| crystal | space group | functional | compression modulus [GPa] |
|---|---|---|---|
| LuGaB$_{2}$O$_{6}$ | R-3, No. 148 | PBEsol | 177 |